Calculated properties

amorphous HfO2 with 6.7 OH/nm², reaction Hf(NMe2)4 → HfC8H24N4(H)* (in which the surface's O-H bond parts, with what it took from the surface in brackets; Hf(NMe2)4 = tetrakis(dimethylamido)hafnium) at a full inhibitor layer of (3-aminopropyl)triethoxysilane (bound by APTES + H* → SiC7H18NO2* + C2H6O; 1.7 per nm²), less one molecule per cell,, surface cell area 1.19 nm² by ωB97M-V//r2SCAN+rVV10 (remark: not checked against measurements; one patch of a glass that a learned potential made; the reference layer relaxed to a lower form) -> reaction energy (from the separated reactants to the adsorbed products) -2.45 eV